First-principles data

When the (11-20) surface of MgZnO2 (R-3m) (4.5 Å film) is calculated with MACE-MPA-0 (machine-learned potential), the surface energy is 1.79 J/m2.